First-principles data

| Compound | Symmetry | Method | Largest atomic moment [μB] | Magnetisation [T] | Lead of parallel spins over the best other order [meV per magnetic atom] |
|---|---|---|---|---|---|
| SrCuPt2O6 | Cmmm | DFT-r2SCAN | 0.56 | 0.00 | -8 |
| Li2SrRu2O7 | I4/mmm | DFT-r2SCAN | 1.28 | 0.00 | -190 |